Calculated properties

amorphous Si3N4 with 4.3 NH2 and 4.3 NH per nm², reaction Ru(PhEt)(Et-chd) → Ru(PhEt)* + Et-chd (Ru(PhEt)(Et-chd) = (1-ethyl-1,4-cyclohexadiene)(ethylbenzene)ruthenium) at a full inhibitor layer of acetic acid (bound by AcOH + NH2* → C2H3O2* + NH3; 4.3 per nm²), less one molecule per cell,, 1.16 nm² cell / HSE06-D3(BJ)//r2SCAN+rVV10 (remark: not checked against measurements; crowded by its periodic images; from a constrained structure, not a true saddle; its edge-sharing tetrahedra may be unusually reactive; one patch of a glass that a learned potential made; the slab has a lower form) / ΔE‡ (from the adsorbed state) 1.90 eV
AlN (wurtzite, V_Al + O_N pair at the 180° DW, wall plane (11-20)), armchair polarity inversion boundary, defect pair with q = -2 at (0.333, 0.667, 0) and (-0.333, 0.333, 0) in nonpolar parent coordinates, areal pair density 1/(107 Å²) / PBEsol on r2SCAN+rVV10 geometries (remark: not checked against measurements; uncorrected for its images' field, which can attract the wall) / defect–domain-wall binding energy (positive = attractive) 0.414 eV / abs(E_domain 1 − E_domain 2) of the defect 0.000 eV
tetragonal lead titanate, point defect Si_O, Wyckoff position 1b, coordinated by 1 Ti at an average distance of 1.76 Å, chemical potentials referenced to the elemental phases (Δμ_i = 0) / rev-vdW-DF2 with HSE06 band edges (remark: an unsure finite-size correction; not checked against measurements) / formation energy (E_F = E_g/2) 3.18 eV / equilibrium charge state for a mid-gap Fermi level 6 e
amorphous SiO2 surface with an OH density of 4.1 nm⁻², reaction O-[C3H9Si]* + Ru(EtCp)2 → O-Ru(EtCp)* + [C3H9Si]EtCp (Ru(EtCp)2 = bis(ethylcyclopentadienyl)ruthenium) at a full inhibitor layer of hexamethyldisilazane (bound by SiMe3(NHSiMe3) + H* → SiC3H9* + SiC3H11N; 2.8 per nm²), less one molecule per cell,, in-plane cell area 1.45 nm² / HSE06-D3(BJ)//r2SCAN+rVV10 (remark: not checked against measurements; one patch of a glass that a learned potential made; the separated products may be too high; the slab has a lower form) / reaction energy between isolated reactants and isolated products 3.64 eV
clean In2O3(111) slab with the bixbyite structure, ligand transfer O* + NbF5 → O-NbF4* + F*, which hands F to a top In atom (originally bonded to 5 O), 1.78 nm² slab cell / rev-vdW-DF2//r2SCAN+rVV10 (remark: not checked against measurements; a higher saddle may lie on the way) / ΔE‡ relative to the adsorbed state 1.01 eV / E_TS relative to the separated reactants -0.98 eV / energy barrier for the back reaction 0.58 eV
gas-phase reaction Hf(CH3O)3Cp + Si(OH)(NH2)3 → Hf(OSi(NH2)3)(CH3O)2Cp + CH3OH, second reactant: a molecular model of a silanol on nitride; surface modeled: silicon nitride / PBE0-D3(BJ)//ωB97X-D3(BJ) (remark: not checked against measurements; the saddle lies below the separated products) / enthalpic barrier at 298 K from infinitely separated reactants along the singlet reaction path -34.7 kJ mol⁻¹
zirconium trialuminide (Al3Zr) (I4/mmm), Al_Zr-V_Zr pair, tetragonal D0₂₃ phase, Pearson symbol tI16 / RPBE + transition-state theory with r2SCAN vibrations (remark: the same calculation in r2SCAN missed its lab check on diffusion in compounds; a lower path may exist) / log10 of the defect diffusivity in the basal plane in cm²/s at 300 °C -28.5
the gas-phase ion-pair formation e⁻ + PhSH → Ph⁺ + SH⁻ + e⁻, parent molecule: benzenethiol / PBE0-D3(BJ)//ωB97X-D3(BJ) (remark: not checked against measurements) / reaction threshold energy from thermochemistry at 0 K 9.74 eV
molybdenum (Mo) (Im-3m), stretched along [111], otherwise unconstrained / PBEsol (remark: past the first instability in r2SCAN) / true stress at 22.5% tensile strain 32.0 GPa / true stress at 25% tensile strain 31.4 GPa / true stress at 27.5% tensile strain 30.7 GPa
rutile TiO2 with 1 Ti replaced by Y and 1 interstitial lithium in a supercell of 8 formula units, minimum-energy configuration among those examined, no residual stress, sp. gr. P1, rutile parent-cell axes (a ≤ b) / r2SCAN+rVV10 (remark: this method missed its lab check; the cell is polar, so this may be a frozen ferroelectric's response; undoped rutile TiO2 comes out much too soft) / soft-mode frequency along the a axis 200 cm⁻¹ / frequency of the soft mode polarized along b 200 cm⁻¹ / soft-mode wavenumber along c 114 cm⁻¹ / a-axis soft-mode contribution normalized to the a-axis ionic dielectric constant 0.34 / relative contribution of the soft mode to the lattice dielectric constant along b 0.37 / soft-mode share of the c-axis lattice permittivity 0.19
the gas-phase reaction Cu(hfac)2(NH3) → Cu(hfac)2 + NH3, hfac: hexafluoroacetylacetonato / ωB97M-V//PBE0-D3(BJ) (remark: this method missed its lab check) / ΔH_diss(298 K) of the bond 62.0 kJ mol⁻¹ / ΔG (298 K, 1 bar) 26 kJ mol⁻¹ / ΔG (500 K, 1 bar) 1 kJ mol⁻¹ / ΔG (700 K, 1 bar) -24 kJ mol⁻¹
molybdenum mononitride (MoN) (Pnma), Ni impurity, chemical potentials bounded by the elemental phases or spontaneous vacancy formation, competing compounds not considered / RPBE on r2SCAN geometries (remark: the same calculation in r2SCAN missed its lab check; the perfect host can distort, which makes this less sure; this route is in doubt) / equilibrium activation energy Q for diffusion via Mo vacancies in the Mo-rich limit, measured from its lowest-energy site 2.39 eV / N-rich equilibrium activation enthalpy of diffusion via V_Mo, with its most stable site as the zero of energy 1.95 eV
one Na atom adsorbed on 2% biaxially tensile-strained free-standing monolayer h-BN with a single B vacancy, at the first-order saddle point of the penetration path / r2SCAN+rVV10 / vertical distance from the sheet midplane 0.04 Å / Bader charge on the Na atom 0.82 e / Hirshfeld magnetic moment of Na 0.07 μB / total spin moment M_tot 2 μB / shortest Na–N distance d_min 1.97 Å / shortest Na–B distance d_min 2.57 Å
Hf-N bond-breaking reaction in wet etching of an oxidized hafnium nitride surface (modeled as the cluster Hf(OH)3-NH2) by aqueous HCl, reactants plus 3 explicit H2O, preformed etchant complex conc. 1 M, incoming group attaches to the metal first / ωB97M-V/C-PCM//B3LYP-D4 (remark: this method missed its lab check; the change with temperature is unreliable; the metal has fewer neighbors than in many solids, so may react far more easily than its film; the metal may hold too few waters; ωB97M-V's barriers on metals are below measured ones) / per-bond log10 TST rate (rate in s⁻¹) for 1 M preassociated etchant at T = 80 °C 3.1
aqueous conversion of [Ga(C6H4O2)(OH)(H2O)3] (octahedral, singlet, ligand bound by 2 phenolic O) to [Ga(C6H4O2)(OH)(H2O)2] (trigonal bipyramidal, singlet, ligand bound by 2 phenolic O), balanced by liquid water; ligand, in any protonation state: catecholate / ωB97M-V/SMD//B3LYP-D4 with no outer waters (remark: not checked against measurements) / standard free energy change ΔG° at 25 °C 1.1 kJ mol⁻¹
cubic boron nitride, point defect H_i, charge -1, C3v symmetry, local vibrational mode: the highest of 2, mainly a stretch of B-H / PBEsol at r2SCAN's lattice (remark: rough, as the stretch pulls hard on its neighbours) / vibrational frequency in the harmonic approximation 2319 cm⁻¹